{"compound": "HfSiO4", "space_group": "I41/amd", "system": "S migration by the vacancy mechanism, path: the lowest for long-range travel, on O's site, paired with a vacancy of O, charge +2", "method": "HSE06", "remark": "not checked against measurements", "lowest principal value of the saddle's elastic dipole less the ground state's orientation average (positive if it expands the crystal) [eV]": -9.6, "middle principal value of the saddle's elastic dipole less the ground state's orientation average (positive if it expands the crystal) [eV]": 12.3, "highest principal value of the saddle's elastic dipole less the ground state's orientation average (positive if it expands the crystal) [eV]": 20.3}
{"compound": "c-boron nitride", "system": "He_{i} diffusion, path: the lowest for long-range travel, charge 0", "method": "PBEsol", "remark": "not checked against measurements", "lowest principal value of the saddle's elastic dipole less the ground state's orientation average (positive if it expands the crystal) [eV]": -10.2, "middle principal value of the saddle's elastic dipole less the ground state's orientation average (positive if it expands the crystal) [eV]": 10.5, "highest principal value of the saddle's elastic dipole less the ground state's orientation average (positive if it expands the crystal) [eV]": 10.5}